DFT results

Crystal & Symmetry & Case & Method & Result \\
\hline
4H-SiC & - & Ni-on-Si substitution (NiSi), Wyckoff 2b site, 4-fold coordinated by C, mean neighbour distance 1.89 Å & DFT (r2SCAN) & N_unpaired (q = +2) 0.0; N_unpaired (q = +1) 1; N_unpaired (q = 0) 2; N_unpaired (q = -1) 3; N_unpaired (q = -2) 2; local magnetic moment on the Ni atom in charge state +1, within its PAW sphere 0.50 Bohr magnetons \\
ZrO2 & P4_2/nmc, no. 137 & Al-on-Zr substitution (AlZr) & DFT (r2SCAN) & N_unpaired (q = +2) 1; N_unpaired (q = +1) 0.0; N_unpaired (q = -1) 0.0 \\